Computed values

amorphous InGaZnO4 of low density (5.53 g/cm³), In atom (bonded to 6 O at 2.15 to 2.45 Å), defect-free, quenched sample 6
functional: DFT (r2SCAN)
remark: such values missed their lab check, which had only other elements; a learned potential made the glass
¹¹⁵In C_Q: 214 MHz
EFG asymmetry parameter η: 0.45